Q: What does HSE06 give for a random alloy of LaCu0.625Al0.375O3 (R-3c) (remark: The cell didn't keep the structure that is given, since the atoms of one kind of site moved 0.09 Å together, so its values are those of a distorted form)?
A: The calculated energy band gap is 1.88 eV.

Task: estimate the r²SCAN result for the (010) facet of fergusonite lanthanum niobate (terminated by 2 O, with La beneath).
Answer: calculated surface electronic gap 4.32 eV